Calculations on tetragonal Sr2Bi (I4/mmm, no. 139) with GGA-PBEsol (remark: without LO-TO splitting) yield a highest optical phonon frequency at Γ of 135 cm⁻¹.
With GW (G₀W₀@PBE), we obtain for rhombohedral AlBP2 (R3m, no. 160) (uniaxially strained by +2% along [11-20]) a computed minimum vertical band gap of 2.105 eV.